Computed values

rhombohedral Bi2Se3 (space group R-3m), interstitial Cu, in the growth that favours it most, with chemical potentials relative to the elements of 0 eV for Cu / r²SCAN+rVV10 with HSE06 band edges (remark: a lower state may be missing; the defect may not keep this charge in a larger cell; not checked against measurements) / charge-state +2 formation energy (EF at the VB maximum) 0.10 eV
zinc-blende CdTe (space group F-43m), Ge on Cd's site, in the growth that favours it most, with chemical potentials relative to the elements of 0 eV for Ge and -0.9 eV for Cd / r²SCAN+rVV10 with HSE06 band edges (remark: not checked against measurements) / charge-state +2 formation energy (EF at the VB maximum) -0.18 eV / charge-state +1 formation energy (EF at the VB maximum) 0.20 eV / charge-state 0 formation energy (EF at the VB maximum) 0.96 eV / E_form (EF at midgap) 0.96 eV
hexagonal CdSe, Ni incorporated on the Cd sublattice, in the growth that favours it most, with chemical potentials relative to the elements of 0 eV for Ni and -0.7 eV for Cd / r²SCAN+rVV10 with HSE06 band edges (remark: the defect may not keep this charge in a larger cell; not checked against measurements) / charge-state +2 formation energy (EF at the VB maximum) 1.22 eV
B-Nb2O5 (space group C2/c), Er incorporated on the Nb sublattice, in the growth that favours it most, with chemical potentials relative to the elements of -8.89 eV for Er and -7.36 eV for Nb / r²SCAN with HSE06 band edges (remark: the guest's 4f shell is frozen; not checked against measurements) / charge-state 0 formation energy (EF at the VB maximum) 3.80 eV / charge-state -2 formation energy (EF at the VB maximum) 6.68 eV / E_form (EF at midgap) 2.62 eV
MgZn7Se8 (space group F-43m), W on Zn's site, an ordered alloy, on the 4b site with 4 Se neighbours at a mean 2.47 Å, in the growth that favours it most, with chemical potentials relative to the elements of 0 eV for W and -0.79 eV for Zn / r²SCAN with HSE06 band edges (remark: not checked against measurements) / charge-state +2 formation energy (EF at the VB maximum) 0.75 eV / charge-state +1 formation energy (EF at the VB maximum) 2.13 eV / charge-state 0 formation energy (EF at the VB maximum) 4.14 eV / charge-state -1 formation energy (EF at the VB maximum) 7.12 eV / E_form (EF at midgap) 3.25 eV
zinc-blende AlP (space group F-43m), interstitial Ag, in the growth that favours it most, with chemical potentials relative to the elements of 0 eV for Ag / r²SCAN with HSE06 band edges + a hydrogenic model with r²SCAN's band mass (remark: a lower state may be missing; not checked against measurements) / charge-state 0 formation energy (EF at the VB maximum) 3.07 eV
Dy2O3 (space group Ia-3), Pt interstitial defect, in the growth that favours it most, with chemical potentials relative to the elements of 0 eV for Pt / r²SCAN with HSE06 band edges (remark: a lower state may be missing; the guest's 4f shell is frozen; not checked against measurements) / charge-state +2 formation energy (EF at the VB maximum) -0.98 eV / charge-state +1 formation energy (EF at the VB maximum) 1.71 eV / charge-state 0 formation energy (EF at the VB maximum) 3.78 eV / charge-state -1 formation energy (EF at the VB maximum) 8.19 eV / charge-state -2 formation energy (EF at the VB maximum) 11.42 eV / charge-state -3 formation energy (EF at the VB maximum) 16.92 eV
ordered In0.125Al0.875N (space group Cm), Ba incorporated on the Al sublattice, an ordered alloy, on the 2a site with 4 N neighbours at a mean 1.91 Å, with the pure elements as reservoirs / HSE06 (remark: not checked against measurements) / charge-state +2 formation energy (EF at the VB maximum) 5.72 eV / charge-state 0 formation energy (EF at the VB maximum) 6.67 eV / charge-state -1 formation energy (EF at the VB maximum) 8.03 eV
Aurivillius-phase SrBi2Ta2O9 (space group Cmc21), B incorporated on the O sublattice, on the 8b site with 1 Ta neighbours at a mean 1.89 Å, in the growth that favours it most, with chemical potentials relative to the elements of -3.26 eV for B and -2.25 eV for O / r²SCAN with HSE06 band edges (remark: not checked against measurements) / charge-state 0 formation energy (EF at the VB maximum) 7.64 eV / charge-state -1 formation energy (EF at the VB maximum) 10.99 eV / charge-state -2 formation energy (EF at the VB maximum) 14.99 eV
YAG (Y3Al5O12) (space group Ia-3d), Ti on Al's site, on the 16a site with 6 O neighbours at a mean 1.92 Å, in the growth that favours it most, with chemical potentials relative to the elements of -0.98 eV for Ti and -1.43 eV for Al / r²SCAN with HSE06 band edges (remark: not converged with the cell's size; the defect may not keep this charge in a larger cell; not checked against measurements) / charge-state -2 formation energy (EF at the VB maximum) 12.84 eV
zinc-blende ZnS (space group F-43m), interstitial Al, in the growth that favours it most, with chemical potentials relative to the elements of -0.28 eV for Al / r²SCAN with HSE06 band edges (remark: a lower state may be missing; not checked against measurements) / charge-state +2 formation energy (EF at the VB maximum) -0.24 eV / charge-state -1 formation energy (EF at the VB maximum) 7.86 eV
ordered GeSe0.75S0.25 (space group P-1), Pt interstitial defect, an ordered alloy, in the growth that favours it most, with chemical potentials relative to the elements of -1.48 eV for Pt / r²SCAN+rVV10 with HSE06 band edges (remark: a lower state may be missing; an unsure finite-size correction; not checked against measurements) / charge-state +4 formation energy (EF at the VB maximum) 2.03 eV